Computed values

Compound	Symmetry	System	Theory	Result
K$_{2}$N$_{2}$O$_{5}$	P1	neutral oxygen vacancy ($\mathrm{V_{O}}$) (site 5 of 5), calculated in a cell of 54 atoms	B3PW91	calculated electronic gap between occupied and empty levels 2.551 eV; total spin magnetic moment of the cell 2 Bohr magnetons; largest atomic spin magnetic moment 0.905 Bohr magnetons
HfN	P63/mmc	neutral N vacancy, 36-atom cell	DFT-r2SCAN	average outward displacement of the defect's nearest neighbors 0.018 Å; maximum change in position of a host atom 0.071 Å